{"compound": "BaSrNi2O6", "space_group": "Fm-3m", "method": "DFT (PBEsol)", "largest spin moment on one atom [μB]": 0.486}